Computed values

Within HSE06, orthorhombic ZnSiO₃ (Pnma, No. 62) is found to have a length of lattice vector a of 4.907 Å, a b lattice parameter of 6.978 Å, a c-axis lattice parameter of 4.807 Å, a density of 5.708 g cm⁻³, an average nearest-neighbor distance of 1.829 Å and a shortest interatomic distance d_min of 1.778 Å. As measured, ZnSiO3 (ilmenite, R-3) has a density of 5.253 g/cm³ (X-ray density, powder X-ray diffraction). Within v2-sregTM, the neutral V_Ta defect (site 1 of 3) in rhombohedral Ta₇Cr (R3̄m, No. 166) (supercell of 32 atoms) is found to have a density of electronic states g(E) within roughly 0.4 eV on either side of the Fermi level of 1.188 states/eV per atom.